Computed values

RPBE//r2SCAN+rVV10 run on α-cristobalite SiO₂(101) surface with a single-silanol density of 4.9 nm⁻², reaction O-Mn(EtCp)* + H2O → O-Mn(OH)* + EtCpH (co-reactant's ligand exchange; following O-H* + Mn(EtCp)2 → O-Mn(EtCp)* + EtCpH; the grafted Mn is bonded to one O and one OH of the surface), 1.63 nm² simulation cell (remark: not checked against measurements) finished: ΔE_ads before reaction (negative if bound) = -0.19 eV, energy change on going from the separated reactants to the separated products = -0.37 eV, reaction energy to the adsorbed product state, referenced to the separated reactants, before desorption = -0.40 eV, ΔE_des of the gaseous product = 0.03 eV
r2SCAN+rVV10 run on amorphous Si₃N₄ surface with 4.3 F/nm² and 4.3 NH/nm², etch step (*N)2(*NH)SiF + H2O(g) → (*N)2SiF(OH)···*NH2 (H2O adding across the Si-N back bond (to *NH)), Si site, starting neighbours F 1.59 Å, N 1.69 Å, N 1.80 Å, N 1.84 Å, 1.16 nm² surface cell (remark: not checked against measurements; one patch of a glass that a learned potential made; one site of one small amorphous model; the surface is metastable, as it has a lower form) finished: energy of adsorption before reaction (negative = favourable) = -0.64 eV
HSE06-D3(BJ)//r2SCAN+rVV10 run on (111) surface of germanium with one H atop every top-layer Ge atom, etch step (*Ge)SiHCl2 + H(g) → *Ge• + SiH2Cl2(g) (H• breaking the last Si-Ge back bond, from the Si side), in-plane supercell area: 1.25 nm2 (remark: not checked against measurements) finished: adsorption energy of the reactant in the initial state, negative when bound = 0.00 eV, minimum ΔE_rxn over the sites sampled (separated reactants → separated products) = -0.81 eV
RPBE//r2SCAN+rVV10 run on Si₀.₅Ge₀.₅(100) with OH on the Si end and H on the Ge end of every dimer, alternating sides along the dimer row, reaction O-H* + Ti(NMe2)4 → O-Ti(NMe2)3* + HNMe2 (first ligand exchange), 1.22 nm² simulation cell (remark: not checked against measurements; one random arrangement of the alloy) finished: ΔE_ads before reaction (negative if bound) = 0.36 eV, energy change on going from the separated reactants to the separated products = -0.72 eV, reaction energy to the adsorbed product state, referenced to the separated reactants, before desorption = 0.06 eV, ΔE_des of the gaseous product = -0.78 eV